Simulation summary

With r2SCAN on r2SCAN+rVV10 geometries, we obtain for a surface Al atom (bonded to 3 O, and to O of the adsorbate; 0.3 Å above the adsorbate-free surface's top heavy atom; one of 3 alike) beside intact adsorbed Ti(OiPr)4 on clean α-Al$_{2}$O$_{3}$(0001) surface (coverage 0.73 per nm²) a ground-state Bader charge of Al of 2.47 e, a Bader charge of Al with the core hole (hole charge included) of 2.96 e and a range of initial-state Al 2p3/2 core-level shifts among like atoms (max − min) of 0.18 eV.
Calculations on a surface Al atom (bonded to 6 Ru and 4 Al, and to Cl of the adsorbate; level with the adsorbate-free surface's top heavy atom) beside reacted SiH2Cl2 (split into ClSi (on Ru), 2 × H (on Ru) and Cl (on Al and Ru)) on bare, unpassivated (110) RuAl (coverage 1.00 per nm²) with r2SCAN on r2SCAN+rVV10 geometries (remark: other products may be lower) yield a ground-state Bader charge of Al of 1.99 e and a Bader charge of Al with the core hole (hole charge included) of 0.61 e.
With r2SCAN on r2SCAN+rVV10 geometries, we obtain for a surface Al atom (bonded to 6 Ni and 4 Al, and to Br of the adsorbate; 0.1 Å above the adsorbate-free surface's top heavy atom; one of 2 alike) beside reacted SiBr4 (split into Br3Si (on Al and Ni) and Br (on Al and Ni)) on bare, unpassivated (110) NiAl (coverage 1.08 per nm²) (remark: other products may be lower) a ground-state Bader charge of Al of 1.67 e, a Bader charge of Al with the core hole (hole charge included) of 0.14 e and a range of initial-state Al 2p3/2 core-level shifts among like atoms (max − min) of 0.06 eV.
Calculations on a surface Al atom (bonded to 3 N, and to S of the adsorbate; 0.1 Å above the adsorbate-free surface's top heavy atom) beside reacted H2S (split into SH (on Al) and H (on N)) on bare AlN(10-10) (coverage 1.08 per nm²) with r2SCAN on r2SCAN+rVV10 geometries (remark: other products may be lower) yield a ground-state Bader charge of Al of 2.38 e and a Bader charge of Al with the core hole (hole charge included) of 2.56 e.